Calculated properties

cubic platinum dialuminide [Fm$\bar{3}$m], fluorite structure, hydrostatically stretched to 2 GPa tension then sheared on (001) along [110], all other stresses relaxed, zero strain and stress at the stretched state by r2SCAN => Al–Al distance for the most elongated Al–Al neighbor pair under 0% shear strain 2.964 angstrom, Al–Al distance for the most elongated Al–Al neighbor pair under 1.4% shear strain 2.981 angstrom, Al–Al distance for the most elongated Al–Al neighbor pair under 3.5% shear strain 3.009 angstrom, Al–Al distance for the most elongated Al–Al neighbor pair under 7% shear strain 3.057 angstrom, Al–Al distance for the most elongated Al–Al neighbor pair under 10.5% shear strain 3.112 angstrom